Computed values

CaPd₂PGe in I4mm; HSE (remark: doubtful: it includes the strain energy of another functional's geometry); formation energy: -0.89 eV/atom
VCuN in P4/nmm, at 12 GPa; GGA-PBEsol; theoretical electronic band gap: 0.00 eV
SrAl₂Te₄ in I422; PBEsol+D3(BJ); average volume per atom: 30.5 Å³/atom
Zn₂SnSe₂S₂ in C2; GGA-PBEsol; v_L (polycrystal): 3.751 km/s; polycrystalline shear wave velocity: 2.166 km/s; Debye temperature from elastic wave velocities: 250.4 K
ordered Sn₀.₃₇₅Ge₀.₆₂₅ in R3m; r²SCAN; density of states N(E) averaged over approximately E_F ± 0.2 eV: 0.091 states/eV per atom
Sc₄SnB₂Se in P-6m2; LDA; formation energy: -0.66 eV/atom
La6Al2CO in Fm-3m; WC; density of states N(E) averaged over approximately E_F ± 0.4 eV: 0.634 states/eV per atom
CdZn₃S₃Te in P3m1; HSE; formation energy: -0.78 eV/atom